Calculated properties

* orthorhombic silicon ditelluride in No. 72, +1.5% isotropic strain within the (001) plane: DFT-LDA strain energy per atom 1.080 meV/atom, average of the two in-plane principal stresses (tension taken as positive) 0.458 GPa
* trigonal In6P3AsSb2 in No. 156, under uniaxial strain of -1% in the [1-100] direction: HISS (remark: doubtful: the result may have an error that comes from the set-up or the analysis) strain energy per atom 1.062 meV/atom, applied uniaxial stress (σ > 0 for tension) -1.125 GPa
* tetragonal Be2Zn3S4Se in No. 119, +2.4% shear deformation between [100] and [001]: PET-OMat-S (machine-learned potential) strain energy per atom 1.712 meV/atom, shear stress 1.249 GPa
* rhombohedral BeZnS2 in No. 160, -1.6% isotropic strain within the (0001) plane: MS2 strain energy per atom 6.318 meV/atom, average of the two in-plane principal stresses (tension taken as positive) -3.361 GPa
* tetragonal ordered InP0.8Sb0.2 in No. 119, -1% isotropic strain within the (001) plane: r2SCAN meta-GGA strain energy per atom 1.497 meV/atom, average of the two in-plane principal stresses (tension taken as positive) -0.882 GPa
* monoclinic LaYTl2S4 in No. 10, +0.8% isotropic strain within the (001) plane: DFT (PBEsol) strain energy per atom 0.882 meV/atom, average of the two in-plane principal stresses (tension taken as positive) 0.660 GPa
* rhombohedral ordered Rb2Se0.5Te0.5 in No. 166, -3.6% isotropic strain within the (11-20) plane: r2SCAN meta-GGA strain energy per atom 8.810 meV/atom, average of the two in-plane principal stresses (tension taken as positive) -0.845 GPa
* stannite CCdTS, under uniaxial strain of +3.6% in the [100] direction: r2SCAN meta-GGA strain energy per atom 3.714 meV/atom, applied uniaxial stress (σ > 0 for tension) 1.643 GPa
* Ga2S2Te in Cc, +3% uniaxial strain along [100]: DFT-LDA strain energy per atom 3.831 meV/atom, applied uniaxial stress (σ > 0 for tension) 1.598 GPa
* CdSiP2 in I-42d, +1% uniaxial strain along [100]: DFT (PBEsol) strain energy per atom 0.511 meV/atom, applied uniaxial stress (σ > 0 for tension) 0.790 GPa
* Mg5S4Te in I-4m2, +2.25% biaxial strain in the (001) plane: mBEEF strain energy per atom 4.027 meV/atom, average of the two in-plane principal stresses (tension taken as positive) 1.149 GPa
* tetragonal ordered Cd0.5Zn0.5SiAs2 in No. 82, biaxially strained by +2% in the (100) plane, cell otherwise fixed: r2SCAN meta-GGA strain energy per atom 8.815 meV/atom, average of the two in-plane principal stresses (tension taken as positive) 2.973 GPa